First-principles data

Q: What does rev-vdW-DF2 give for pseudomorphic Co/Pt(110) (remark: the same calculation in r2SCAN+rVV10 missed its lab check on wetting; two layers have merged into one denser, buckled layer; a layer relaxed to another structure in this method)?
A: The energy per atom to add monolayer 3 from the unstrained bulk metal is -0.37 eV.

Task: estimate the r2SCAN ΔSCF on HSE06 geometries result for an O atom (bonded to 2 Si at 1.60 to 1.61 Å with an angle of 152°; 5.2 Å into the amorphous SiO2 from the interface at the N face (000-1) of GaN) in a stack of SiO2 on the polar faces of GaN (remark: atoms' shifts narrowly missed their lab check; one small model of the interface).
Answer: core-level O 1s binding-energy shift (relative to the mean line inside the amorphous SiO2) -0.12 eV